* orthorhombic HfZr2Tl6Ga3 in Fmmm, no. 69: PET-MAD-S 1.6 (machine-learned potential) heat of formation -0.06 eV atom⁻¹
* orthorhombic Ga2Al5BAs8 in Fmm2, no. 42, neutral missing Ga atom, 32 atoms per supercell, pure elements as reference: SevenNet-l3i5 (machine-learned potential) ΔEf 2.04 eV
* tetragonal Ti3Cu2Ga in P4/mmm, no. 123, substitutional Hg impurity at the Ga site, 1 out of 4: LDA (remark: doubtful: it includes the strain energy of another functional's geometry) ΔE_sub 1.14 eV
* rhombohedral MgYCo3Cu in R3m, no. 160: r2SCAN average DOS within approximately ±0.4 eV of the Fermi level 0.565 states/eV per atom, spin polarisation in the vicinity of the Fermi level -26.23 %, max. atomic spin moment ms 1.505 μB, MgYCu4–MgYCo4 mixing energy (F-43m endmembers as reference) -8.798 meV per atom
* orthorhombic Nb4Ni in Fmmm, no. 69: vdW-DF-cx average DOS within approximately ±0.2 eV of the Fermi level 1.021 states/eV per atom
* hexagonal KCuTe in P63/mmc, no. 194, (11-20) slab, 6.6 Å thick layer: r2SCAN CBM depth below vacuum 2.20 eV
* Ga2Ge2O7 in P21/c, Bi substituting for Ge, 1 in 8: DD-RSH-CAM (remark: doubtful) calculated largest Eg near the Fermi energy 3.283 eV
* SnSb2Te4 in R-3m, Ti substituting for Sb, 1 in 8: HSE06 (remark: doubtful: it includes the strain energy of another functional's geometry) ΔE_sub -1.83 eV